First-principles data

Crystal, Symmetry, Case, Functional, Remark, Result
tetragonal SnO, -, interstitial nitrogen, hybrid DFT (HSE06), a further charge may be stable; a lower state may be missing; this method missed its lab check, highest stable charge 0.00 e; lowest stable charge -1 e
GaInZnO4, "R3m, #160", rhodium on the indium site, DD-RSH-CAM, the carriers may be the host's own; a charge may not be stable; a further charge may be stable, highest stable charge 4 e
rhombohedral MoS2, -, interstitial ruthenium, DD-RSH-CAM, a lower state may be missing; this method missed its lab check, highest stable charge 2 e
zinc-blende ZnSe, "F-43m, #216", antimony on the selenium site, DD-RSH-CAM, a charge may not be stable; this method missed its lab check, highest stable charge 3 e; lowest stable charge -1 e
rutile MgF2, P42/mnm, interstitial As, r2SCAN with HSE06 band edges, a lower state may be missing; the carriers may be the host's own; a charge may not be stable, highest stable charge 5 e
cubic CeO2, -, interstitial nitrogen, r2SCAN with HSE06 band edges, a lower state may be missing; a further charge may be stable, highest stable charge 3 e
α-quartz GeO2, P3121, As on Ge's site, DD-RSH-CAM, this method missed its lab check, highest stable charge 1 e; lowest stable charge -1 e
Al7ScN8, "Cm, #8", "arsenic on the scandium site, an ordered alloy", DD-RSH-CAM, -, highest stable charge 2 e; lowest stable charge -2 e
zinc-blende GaP, "F-43m, #216", hydrogen on the phosphorus site, hybrid DFT (HSE06), -, highest stable charge 2 e; lowest stable charge -2 e
sinoite (Si2ON2), -, aluminum on the silicon site, DD-RSH-CAM, a lower state may be missing; a further charge may be stable; this method missed its lab check, highest stable charge 1 e; lowest stable charge -1 e
tetragonal BaTiO3, P4mm, B on Ba's site, r2SCAN with HSE06 band edges, the perfect host is probably unstable at 0 K; this method missed its lab check, highest stable charge 1 e; lowest stable charge 0.00 e
GeSi3, P-4m2, "Ta on Si's site, an ordered alloy, on the 2g site with 2 Si + 2 Ge neighbours at a mean 2.38 Å", r2SCAN with HSE06 band edges, this method missed its lab check, highest stable charge 1 e; lowest stable charge -1 e
rhombohedral AlF3, -, interstitial cobalt, hybrid DFT (HSE06), a lower state may be missing; the carriers may be the host's own; a charge may not be stable; the guest may have taken a host atom's site; this method missed its lab check, highest stable charge 3 e
wurtzite CdSe, -, zirconium on the cadmium site, hybrid DFT (HSE06), a further charge may be stable, highest stable charge 2 e; lowest stable charge 0.00 e
interstitial vanadium inside the layer in free-standing monolayer 2H-WSe2, -, -, hybrid DFT (HSE06), -, highest stable charge 1 e; lowest stable charge 0.00 e
bixbyite In2O3, Ia-3, Se on O's site, hybrid DFT (HSE06), a further charge may be stable; the carriers may be the host's own; a charge may not be stable, highest stable charge 6 e
zinc-blende SiC, -, gold on the carbon site, r2SCAN with HSE06 band edges, a further charge may be stable, highest stable charge 3 e; lowest stable charge 0.00 e
cubic Y2O3, -, "arsenic on the yttrium site, on the 8a site with 6 O neighbours at a mean 2.28 Å", r2SCAN with HSE06 band edges, -, highest stable charge 2 e; lowest stable charge -2 e
Al2MgO4 spinel, "Fd-3m, #227", boron on the magnesium site, DD-RSH-CAM, a lower state may be missing; a further charge may be stable; this method missed its lab check, highest stable charge 1 e; lowest stable charge -1 e
Ga_Ge in free-standing puckered monolayer GeSe, -, -, dielectric-dependent range-separated hybrid r2SCAN, -, highest stable charge 1 e; lowest stable charge -1 e
zinc-blende AlSb, -, tungsten on the aluminum site, DD-RSH-CAM, -, highest stable charge 1 e; lowest stable charge -1 e
cubic InAs, "F-43m, #216", magnesium on the indium site, DD-RSH-CAM, this method missed its lab check, highest stable charge 0.00 e; lowest stable charge -1 e
cristobalite-like GeSe2, "I-42d, #122", interstitial chlorine, r2SCAN+rVV10 with HSE06 band edges, a lower state may be missing, highest stable charge 1 e; lowest stable charge -1 e
monoclinic As2Te3, -, "silicon on the tellurium site, on the 4i site with 3 As neighbours at a mean 2.82 Å", hybrid DFT (HSE06), a further charge may be stable; a lower state may be missing; this method missed its lab check, highest stable charge 0.00 e; lowest stable charge -2 e
2H-MoSe2, -, yttrium on the molybdenum site, r2SCAN+rVV10 with HSE06 band edges, this method missed its lab check, highest stable charge 0.00 e
YAG (Al5Y3O12), "Ia-3d, #230", germanium on the yttrium site, hybrid DFT (HSE06), this method missed its lab check, highest stable charge 1 e; lowest stable charge -1 e
cubic GaSb, -, interstitial tantalum, hybrid DFT (HSE06), a lower state may be missing; this method missed its lab check, highest stable charge 2 e; lowest stable charge 0.00 e
Cu2O, Pn-3m, P on Cu's site, hybrid DFT (HSE06), -, highest stable charge 1 e; lowest stable charge -2 e
cubic AlAs, -, interstitial molybdenum, r2SCAN with HSE06 band edges, a lower state may be missing, highest stable charge 2 e; lowest stable charge 0.00 e
zircon-type ZrSiO4, -, interstitial tungsten, DD-RSH-CAM, a lower state may be missing; this method missed its lab check, highest stable charge 6 e
As2Se3, "C2/m, #12", "antimony on the selenium site, on the 4i site with 3 As neighbours at a mean 2.58 Å", r2SCAN+rVV10 with HSE06 band edges, a charge may not be stable; this method missed its lab check, highest stable charge 3 e
CaF2, Fm-3m, As on F's site, r2SCAN with HSE06 band edges, a further charge may be stable, highest stable charge 4 e; lowest stable charge -2 e